DFT results

trigonal ordered In₀.₇₅Al₀.₂₅P₀.₇₅As₀.₂₅ (P3m1), under biaxial strain of -1.5% in the (0001) plane by DFT (PBEsol) => volume per atom 24.2 Å³ per atom
BaLaAgSe3 (P21/m) by DFT (PBEsol) => median optical transition energy E_med 4.764 eV
rhombohedral SiAs (R3m) by AFQMC => crystal binding energy relative to isolated atoms 3.949 eV per atom
tetragonal Ti₃Ru₂Cu (P4/mmm) by PET-MAD-S 1.6 (machine-learned potential) (remark: without LO-TO splitting) => maximum zone-center phonon frequency (no LO-TO splitting) 280 cm⁻¹
tetragonal ordered In₀.₅Ga₀.₅Bi (I4̄2d) by hybrid DFT (HSE06) (remark: doubtful: it includes the strain energy of another functional's geometry) => formation energy per atom -0.05 eV per atom
tetragonal Cu₃AsSe₄ (I4̄2m) by MACE-MPA-0 (machine-learned potential) => volume per atom 22.2 Å³ per atom
Mo2TiZr2N5 (R3m) by MACE-MPA-0 (machine-learned potential) => incompressibility 226 GPa
SnRhF6 (R-3) by BEEF-vdW => electronic DOS in a window of about ±0.2 eV centered on the Fermi energy 0.340 states/eV per atom
tetragonal Hf₂GeSi₂ (P4/mbm) by OFR2 => volume per atom 16.9 Å³ per atom
monoclinic TeAsBr (P2₁/m) by PET-OMat-S+D3(BJ) (machine-learned potential) => incompressibility 21 GPa
trigonal Ti₃Fe₈Al (P3m1) by DFT (PBEsol) => calculated E_gap 0.00 eV
tetragonal GdAgOSe (P4/nmm), under biaxial strain of +1.5% in the (001) plane by DFT (PBEsol) => volume per atom 18.1 Å³ per atom